## Au₂GeMgSe₄ (space group I4̄)
r2SCAN+rVV10 results
net spin moment: 0.00 Bohr magnetons per atom

## FeNi₆ (space group R3̄)
r2SCAN results
net spin moment: 1.03 Bohr magnetons per atom

## Co₈H (space group P3̄m1)
r2SCAN results
net spin moment: 1.56 Bohr magnetons per atom

## K₄NaNb₅O₁₅ (space group Pm)
r2SCANh results
net spin moment: 0.00 Bohr magnetons per atom

## AlCa₃ (space group P6₃/m)
r2SCAN results
net spin moment: 0.00 Bohr magnetons per atom

## Co₄Ni₃ (space group R3)
r2SCAN+rVV10 results
net spin moment: 1.34 Bohr magnetons per atom

## SrNb2O4 (space group Pbcm)
r2SCANh results
net spin moment: 0.00 Bohr magnetons per atom

## Li₅Ni₅O₁₂Sn₂ (space group C2)
r2SCAN+U results
net spin moment: 0.00 Bohr magnetons per atom

## N₄OZr₈ (space group P4̄m2)
r2SCAN results
net spin moment: 0.00 Bohr magnetons per atom

## Pm₂Se₅ (space group Cmcm)
r2SCAN+rVV10 results
remark: 4f moments left out
net spin moment: 0.00 Bohr magnetons per atom

## CN₂Y₆ (space group C2/m)
r2SCAN results
net spin moment: 0.00 Bohr magnetons per atom

## Rb3Au3P2 (space group R-3m)
r2SCAN+rVV10 results
net spin moment: 0.00 Bohr magnetons per atom

## Al₂InN₃ (space group Cmc2₁)
r2SCANh results
net spin moment: 0.00 Bohr magnetons per atom

## Al₄Ni₃Pt (space group P4/mmm)
r2SCAN results
net spin moment: 0.00 Bohr magnetons per atom

## BiMn2O5 (space group Pbam)
r2SCAN results
net spin moment: 0.00 Bohr magnetons per atom

## BiPdSe (space group P213)
PBEsol results
net spin moment: 0.00 Bohr magnetons per atom

## In₂Ir₅Sn₅ (space group I4mm)
r2SCAN results
net spin moment: 0.00 Bohr magnetons per atom

## CaFe2O4-type In₂O₄Sr
r2SCAN+rVV10 results
net spin moment: 0.00 Bohr magnetons per atom

## PbSe (space group Cmcm)
vdW-DF3-opt2 results
net spin moment: 0.00 Bohr magnetons per atom

## MnRbTe₂ (space group I4̄m2)
r2SCAN results
net spin moment: 1.00 Bohr magnetons per atom

## Ag₂HgSiTe₄ (space group I4̄)
r2SCAN+rVV10 results
net spin moment: 0.00 Bohr magnetons per atom

## ErMg₅Rh₆ (space group Cmmm)
r2SCAN results
remark: 4f moments left out
net spin moment: 0.00 Bohr magnetons per atom

## Ba2CuO3 (space group Immm)
r2SCAN+rVV10 results
net spin moment: 0.00 Bohr magnetons per atom

## defect chalcopyrite CdGa2Te4 (space group I-4)
HSEsol results
net spin moment: 0.00 Bohr magnetons per atom